Calculated properties

| Compound | Symmetry | System | Method | Minimum center-to-center spacing of two waveguides at a wavelength of 1550 nm [nm] |
|---|---|---|---|---|
| Zn₈TeSe₇ | F4̄3m | gap: G0W0, wavelength: 1550, height: 310 | MPB, on r2SCAN with the gap of G0W0 from r2SCAN | 1654 |